## orthorhombic LaAl4 (Immm, #71), hafnium-on-lanthanum substitution (Hf_La), 1 out of 5
PET-OMAD-S (machine-learned potential) results
substitution energy E_sub: 1.83 eV

## Sr4IrO6 (R-3c), Sn substituting for Ir, 1 in 4
r²SCAN results
substitution energy E_sub: -2.58 eV

## Sn5Ge7 (P-4m2), Ga substituting for Ge (site 4 of 4), 1 in 14
HSE06 results
substitution energy E_sub: 0.11 eV

## BaRhIrSn2 (I-4m2), K substituting for Ba, 1 in 5
PET-OMat-S (machine-learned potential) results
substitution energy E_sub: 1.27 eV